{"compound": "SrRuRhB₂", "space_group": "No. 119", "method": "DFT-r2SCAN", "unscreened plasma energy of free electrons [eV]": 3.85, "least unscreened plasma energy over polarisations [eV]": 2.09, "lowest plasmon [eV]": 13.84, "sunlight absorbed by an opaque piece [%]": 62, "daylight through a 10 nm film [%]": 38, "width of hyperbolic range [eV]": 0.18}
{"compound": "BaCa₂Cu", "space_group": "No. 63", "method": "DFT-r2SCAN", "unscreened plasma energy of free electrons [eV]": 2.49, "least unscreened plasma energy over polarisations [eV]": 2.06, "lowest plasmon [eV]": 8.40, "plasmonic quality −ε1/ε2 at 633 nm": 1.0, "sunlight absorbed by an opaque piece [%]": 35, "daylight through a 10 nm film [%]": 51}